Computed values

crystal  space group  system  functional  remark  result
4H-silicon carbide  P63mc  substitutional vanadium impurity at the Si site next to a H interstitial defect, at the k site of Si, total magnetic moment 1 μ_B for q = +1 and 2 μ_B for q = 0  hybrid DFT (HSE06)  -  (+1/0) CTL above the VBM 1.25 eV; (+1/0) CTL below the CBM 1.89 eV
wurtzite gallium nitride  -  substitutional Ca impurity at the Ga site next to a substitutional P impurity at the N site (CaGa–PN), net spin moment: 0 μB for charge +3, 1 μB for charge +2, metastable defect configuration for charge +3  hybrid DFT (HSE06)  it has rearranged away from the named sites; one charge is never the lowest (negative U); the same atoms are lower as another defect  (+3/+2) CTL above the VBM 0.14 eV; (+3/+2) CTL below the CBM 3.07 eV
cubic scandium oxide  Ia-3  substitutional Zr impurity at the Sc site next to a substitutional Zr impurity at the Sc site (ZrSc–ZrSc), most stable configuration of each charge state  hybrid DFT (HSE06)  the pair may not be bound; not checked against measurements  (+2/0) CTL above the VBM 4.75 eV; pressure coefficient of the (+2/0) transition level relative to the valence band maximum 5 meV/GPa; linear pressure coefficient of E_CBM − ε(+2/0) 3 meV/GPa
bixbyite yttrium oxide  -  substitutional Sb impurity at the Y site (SbY), 6-coordinate Y site, mean Y–O bond length 2.28 Å, spin-only moments 1 μB (charge -3) and 0 μB (charge -4)  DFT (r2SCAN)  it has rearranged away from the named sites; one charge is never the lowest (negative U); the same atoms are lower as another defect; this method missed its lab check  (-3/-4) CTL above the VBM 4.33 eV; (-3/-4) CTL below the CBM 0.34 eV
Ga3AlP4  P-43m  N interstitial defect (N_i), ordered alloy  G0W0 from r²SCAN + r²SCAN relaxation energies  a lower state may be missing; a charge may not be stable; not converged with the cell's size; not checked against measurements  (+2/+1) CTL above the VBM 0.00 eV
rhombohedral lanthanum aluminate  R-3c  O vacancy (VO), total spin moment of 1 μB in the +1 charge state and 0 μB in the 0 charge state  hybrid DFT (HSE06)  -  (+1/0) CTL above the VBM 3.92 eV; (+1/0) CTL below the CBM 1.55 eV
ScAl7N8  Cm  substitutional Pd impurity at the Al site (PdAl), ordered-alloy cell, site 2a, N coordination number 4, mean interatomic distance to these N atoms 1.91 Å  r²SCAN with HSE06 band edges  less sure for a partly filled d or f shell; the host's gap may be too narrow  (+2/+1) CTL above the VBM 0.83 eV; (+2/+1) CTL below the CBM 4.51 eV; (+1/0) CTL above the VBM 1.58 eV; (+1/0) CTL below the CBM 3.76 eV; (0/-1) CTL above the VBM 2.41 eV; (0/-1) CTL below the CBM 2.93 eV
β-gallium oxide  C2/m  substitutional Be impurity at the Ga site next to a substitutional Mg impurity at the Ga site (BeGa–MgGa), most stable configuration of each charge state  DFT (r2SCAN)  not checked against measurements  (0/-1) CTL above the VBM 0.22 eV; pressure coefficient of the (0/-1) transition level relative to the valence band maximum -21 meV/GPa; linear pressure coefficient of E_CBM − ε(0/-1) 66 meV/GPa
zinc-blende gallium arsenide  -  substitutional Bi impurity at the Ga site (BiGa), most stable configuration of each charge state  DFT (r2SCAN)  -  (+1/0) CTL above the VBM 0.51 eV; pressure coefficient of the (+1/0) transition level relative to the valence band maximum 10 meV/GPa; linear pressure coefficient of E_CBM − ε(+1/0) 100 meV/GPa
Pd adatom on freestanding monolayer 1T-PtS2  -  -  hybrid DFT (HSE06)  a charge is only barely stable; such values missed their lab check  (0/-1) CTL above the VBM 2.64 eV; (0/-1) CTL below the CBM 0.05 eV; CTL (0/-1) w.r.t. vacuum -4.37 eV
monoclinic arsenic triselenide  -  substitutional Cr impurity at the As site (CrAs), 4e site, 3-fold Se coordination, ⟨d⟩ = 2.42 Å  r²SCAN+rVV10 with HSE06 band edges  less sure for a partly filled d or f shell; this method missed its lab check  (+1/0) CTL above the VBM 0.16 eV; (+1/0) CTL below the CBM 1.84 eV; (0/-1) CTL above the VBM 1.41 eV; (0/-1) CTL below the CBM 0.59 eV
HZO (HfZrO4)  Pc  substitutional La impurity at the Hf site next to an O vacancy (LaHf–VO), ordered phase of the alloy, minimum-energy defect configuration at each q  hybrid DFT (HSE06)  not checked against measurements  (+1/0) CTL above the VBM 3.92 eV; pressure coefficient of the (+1/0) transition level relative to the valence band maximum 0 meV/GPa; linear pressure coefficient of E_CBM − ε(+1/0) 11 meV/GPa
B3 aluminum phosphide  -  substitutional Bi impurity at the P site (BiP)  r²SCAN with HSE06 band edges + a polaron self-interaction correction  spin-orbit coupling matters here, and is left out  (+1/0) CTL above the VBM 0.44 eV; (+1/0) CTL below the CBM 1.84 eV
trigonal tellurium  P3121  Ag interstitial defect (Ag_i)  DD-RSH-CAM + a hydrogenic model with r²SCAN's band mass  an unsure finite-size correction; a lower state may be missing; spin-orbit coupling matters here, and is left out; less sure for a partly filled d or f shell; this method missed its lab check  (+1/0) CTL above the VBM 0.41 eV; (+1/0) CTL below the CBM 0.00 eV
hafnium oxide (HfO2)  Pca21  substitutional Ti impurity at the Hf site next to a H interstitial defect (Ti_Hf–H_i), most stable configuration of each charge state  DD-r²SCAN  not checked against measurements  (0/-2) CTL above the VBM 4.75 eV; pressure coefficient of the (0/-2) transition level relative to the valence band maximum 11 meV/GPa; linear pressure coefficient of E_CBM − ε(0/-2) 0 meV/GPa
vacancy of Mo beside O on Te's site in free-standing monolayer 2H-MoTe2  -  -  r²SCAN+rVV10  such values missed their lab check  (-1/-2) CTL above the VBM 1.36 eV; (-1/-2) CTL below the CBM -0.19 eV; CTL (-1/-2) w.r.t. vacuum -3.72 eV
normal spinel magnesium aluminate  -  substitutional Sb impurity at the Mg site (SbMg)  r²SCAN with HSE06 band edges  the host's gap may be too narrow  (+2/+1) CTL above the VBM 2.78 eV; (+2/+1) CTL below the CBM 4.40 eV; (+1/0) CTL above the VBM 5.54 eV; (+1/0) CTL below the CBM 1.65 eV; (0/-1) CTL above the VBM 6.35 eV; (0/-1) CTL below the CBM 0.83 eV
rutile GeO2  P42/mnm  Cd on Ge's site, net spin 2 μB at charge 0 and 1 μB at charge -1  DFT (r2SCAN)  this method missed its lab check  (0/-1) CTL above the VBM 0.18 eV; (0/-1) CTL below the CBM 2.32 eV
Ge4SeS3  P-1  As on Ge's site, an ordered alloy, on the 2i site with 2 S + 1 Se neighbours at a mean 2.47 Å  r²SCAN+rVV10 with HSE06 band edges  this method missed its lab check  (+1/-1) CTL above the VBM 1.01 eV; (+1/-1) CTL below the CBM 0.61 eV
zinc-blende BP  F-43m  Er on B's site  DD-RSH-CAM  not converged with the cell's size; 4f levels left out  (+1/0) CTL above the VBM 0.30 eV; (+1/0) CTL below the CBM 1.65 eV
silicon carbodiimide nitride (Si2CN4)  Aea2  substitutional W impurity at the Si site (WSi)  hybrid DFT (HSE06)  spin-orbit coupling matters here, and is left out; less sure for a partly filled d or f shell; a charge may not be stable; the carriers may be the host's own; the host's gap may be too narrow  (-3/-4) CTL above the VBM 5.65 eV; (-3/-4) CTL below the CBM 0.14 eV
zinc-blende SiGe  -  Si vacancy next to a H interstitial defect (V_Si–H_i), chemically ordered alloy, total spin moment of 0 μ_B in the +1 charge state and 1 μ_B in the 0 charge state  DFT (r2SCAN)  one charge would lose its carrier to a band; this method missed its lab check  (+1/0) CTL above the VBM -0.03 eV; (+1/0) CTL below the CBM 0.80 eV
rhombohedral yttrium oxyfluoride  R-3m  Pt interstitial defect (Pt_i)  r²SCAN with HSE06 band edges  a lower state may be missing; spin-orbit coupling matters here, and is left out; less sure for a partly filled d or f shell; an unsure finite-size correction; a charge may not be stable; the host's gap may be too narrow  (+4/+3) CTL above the VBM 1.69 eV; (+4/+3) CTL below the CBM 4.95 eV; (+3/+2) CTL above the VBM 1.75 eV; (+3/+2) CTL below the CBM 4.88 eV
carbon (C)  Fd-3m  substitutional Ag impurity (AgC), total spin moment of 3 μB in the 0 charge state and 2 μB in the -1 charge state  HISS  the spin is unsure; this method missed its lab check  (0/-1) CTL above the VBM 3.75 eV; (0/-1) CTL below the CBM 2.27 eV